Computed values

PET-OMAD-S (machine-learned potential) gives MoTi$_{2}$HfC$_{2}$N$_{2}$ (C2) an energy of mixing from Ti3MoC2N2 and Hf3MoC2N2 in the Imm2 structure of 22.78 meV/atom.